{"formula": "a-InGaZnO4 (cooling rate 3 K/ps)", "case": "In atom (neighbours O at 2.05, 2.15 and 2.33 Å; nearest metal Ga at 3.20 Å; 1.7 Å from the defect) with the most spin in its sphere at an O vacancy (charge +1; the missing O was bonded to 1 In, 1 Ga and 2 Zn; nearest metals In at 1.7 Å, Ga at 2.0 Å, Zn at 2.3 Å, Zn at 2.6 Å and Ga at 3.5 Å)", "xc": "HSE06 on r²SCAN geometries", "remark": "not checked against measurements; a learned potential made the glass; this method's Ga and In couplings were 30 to 70% too small in two measured radicals; the isotropic part lacks core polarization; this form is never the stable one in HSE06", "isotropic ¹¹⁵In hyperfine coupling [MHz]": 6527, "principal ¹¹⁵In hyperfine value (smallest in size) [MHz]": 6415, "principal ¹¹⁵In hyperfine value (middle in size) [MHz]": 6418, "principal ¹¹⁵In hyperfine value (largest in size) [MHz]": 6748}